Simulation summary

Task: estimate the LDA result for Al2 Ga1 In2 N5 (I-4m2, no. 119).
Answer: calculated lowest direct band-gap energy E_dir 1.132 eV

Q: What does PBEsol+DMFT give for Ni1 Ru5 Si6 (C2/m, no. 12) (uniaxial strain ∥ [010]: +1%)?
A: The largest lasting magnetic moment of any d shell in the paramagnetic regime is 0.129 μB, the instantaneous d-shell moment (maximum over sites) is 1.405 μB and the quasiparticle mass enhancement is 1.145.

Q: What does r²SCAN give for HfAlNbN3 (P3m1)?
A: The volume per atom is 10 Å3/atom.

Q: What does PET-OMat-S (machine-learned potential) give for In3Al2P5 (P4/mmm)?
A: The volume per atom is 21 Å3/atom.

Task: estimate the GGA-PBEsol result for Co2 Ge1 Ti1 (P4/mmm, no. 123).
Answer: volume per atom 12 Å3/atom

Task: estimate the HSE result for CrSCl (P3m1) (at 6 GPa).
Answer: calculated energy gap 2.6 eV

Q: What does PET-OMat-S (machine-learned potential) give for Ga2 Mg1 Se4 (P-42m, no. 111) (remark: without LO-TO splitting)?
A: The highest-frequency Γ mode without LO–TO splitting is 284 cm-1.

Task: estimate the r2SCAN+rVV10 result for beta-PbO (Pbcm) (at 4 GPa).
Answer: average electron effective mass 0.27 m0

Q: What does LDA give for 1:2 ordered perovskite Ba3MgTa2O9 (under 6 GPa pressure)?
A: The calculated lowest direct band-gap energy E_dir is 3.474 eV.

Q: What does r²SCAN give for Al1 Cu5 Ni6 (Immm, no. 71) (uniaxial strain ∥ [010]: +1%)?
A: The distance from Ni to its farthest first-shell neighbor is 2.523 Å and the average transverse strain is -0.438 %.

Q: What does rev-vdW-DF2 give for Nb1 Se8 Ti3 (P-6m2, no. 187)?
A: The electronic density of states near the Fermi level (within about 0.4 eV) is 0.647 states/eV per atom.

Task: estimate the GGA-PBEsol result for Au1 F1 Se1 Sr1 (P4/nmm, no. 129).
Answer: crystal density 8.241 g/cm3, average nearest-neighbour interatomic distance 2.624 Å, lattice constant a 4.133 Å, cell length c 9.023 Å and Au-site bond length averaged over the 4 nearest neighbours 2.757 Å

Task: estimate the rSCAN result for As1 Nb1 O5 (P4/nmm, no. 129).
Answer: average electron effective mass 1.43 m0

Q: What does HSE give for Al1 Cr1 (Fd-3m, no. 227) (biaxially strained by +3% in the (110) plane, cell otherwise fixed)?
A: The total magnetic moment per atom is 0.0 μB per atom.

Task: estimate the B3LYP result for S (Pnnm, no. 58).
Answer: calculated lowest direct band-gap energy E_dir 3.740 eV

Q: What does CAM-B3LYP give for K1 Na1 Se1 (P4/nmm, no. 129)?
A: The calculated lowest direct band-gap energy E_dir is 5.701 eV.